Computed values

* isolated slab with 2 metal-atom layers built from bulk P21/c ZrO2 in the (-111) orientation, in-plane lattice relaxed, with areas as cut, bare: r²SCAN+rVV10 (remark: not checked against measurements; the k-mesh can miss a band edge) ionisation energy (mean of both faces) 7.22 eV, electron affinity (mean of both faces) 2.73 eV, calculated band gap (counting any surface states) 4.5 eV